tetragonal Zr₂Ti₂CuAg (space group P4mm, tetragonal); DFT-r2SCAN; incompressibility 115 GPa